Simulation summary

TlNiTcF6 [Imma, No. 74]
functional: r2SCAN+U
electron effective mass for density of states calculations: 7.8 m_0
effective density of states in the conduction band at 300 K: 5.5e+20 cm^-3
energy separation to the next conduction band of the same spin: 0.05 eV
valence-band hole effective mass: 22 m_0
density of states effective mass of holes: 16 m_0
VB effective density of states at 300 K: 1.6e+21 cm^-3

Ni5AsSe2 [I4/mmm]
functional: r2SCAN+rVV10
unscreened free-carrier plasma energy ħω_p: 3.53 eV
smallest eigenvalue of the unscreened plasma frequency tensor: 1.47 eV
lowest-energy plasmon: 19.14 eV
localised surface plasmon Q factor (−ε1/ε2) for 633 nm light: 0.45
solar absorptance αs (opaque): 43 %
luminous transmittance T_lum for a 10 nm thin film: 31 %

(XeF2)(IF5) [I4/m, No. 87]
functional: r2SCAN+rVV10 shifted to the HSE06 gap
ordinary refractive index at 589 nm: 1.75
nc(589 nm): 1.51

antifluorite dicalcium stannide
functional: r²SCAN
CBM effective mass: 0.47 m_0

Pt3Sn [P63/mmc, No. 194]
functional: r²SCAN
perceptual lightness L*: 79
CIELAB a*: -2
CIELAB b* (+ yellow, − blue): -1
CIELAB chroma C*: 2

Zr2RhIr3Si4 [P-4m2, No. 115]
functional: r²SCAN
λ at the reflectance dip: 610 nm
dip reflectance: 46 %

NiZn6 [Cmcm, No. 63]
functional: r²SCAN
resistivity × MFP, worst axis: 20.0 ×10⁻¹⁶ Ω m²

KPbF3 [P213, No. 198]
functional: r²SCAN
principal component of the electric field gradient at the potassium site: -0.129 ×10²¹ V/m²
K-site field-gradient asymmetry parameter: 0.00
modulus of the potassium nuclear quadrupole coupling e²Qq/h: 0.189 MHz
highest pure quadrupole resonance frequency of potassium: 0.094 MHz
principal component of the electric field gradient at the lead site: -13.6 ×10²¹ V/m²
Pb-site field-gradient asymmetry parameter: 0.00

Y2Rh2Zn [Immm]
functional: r²SCAN
remark: metallic, and in good metals electrons carry most of the heat
K/G: 3.18
speed of sound (longitudinal): 4.61 km/s
transverse sound velocity: 2.17 km/s
mean sound speed: 2.44 km/s
θ_Debye: 269 K
minimum lattice thermal conductivity κ_min: 0.68 W/m·K

CaCo3(CO3)4 [P1, No. 1]
functional: r2SCAN+U
heat of formation: -1.75 eV/atom

Pt5InP [P4/mmm]
functional: r²SCAN
11 component of the elastic stiffness tensor in Voigt notation: 299 GPa
12 component of the elastic stiffness tensor in Voigt notation: 226 GPa
13 component of the elastic stiffness tensor in Voigt notation: 159 GPa
33 component of the elastic stiffness tensor in Voigt notation: 341 GPa
44 component of the elastic stiffness tensor in Voigt notation: 50.6 GPa
66 component of the elastic stiffness tensor in Voigt notation: 132 GPa

ScRu5Ga6 [Immm, No. 71]
functional: r²SCAN
shortest Ru–Ga bond length: 2.54 Å
shortest Sc–Ga bond length: 2.75 Å

Cs2PdBrCl3 [Amm2, No. 38]
functional: r2SCAN+rVV10
V/N: 37.0 Å3/atom

Cu2MgSiTe4 [I-42m, No. 121]
functional: r2SCAN+rVV10
Te 5p-band center vs. VBM (occupied states): -3.21 eV

KSrCu2Cl6 [P-1, No. 2]
functional: r2SCAN+U+rVV10
shortest Cu–Cl bond length: 2.19 Å
shortest Sr–Cl bond length: 2.87 Å
shortest K–Cl bond length: 3.05 Å

YBi3O4Cl4 [Pmm2]
functional: r2SCAN+rVV10
m*h,a: 0.76 m_0
mh* (∥ b): 1.4 m_0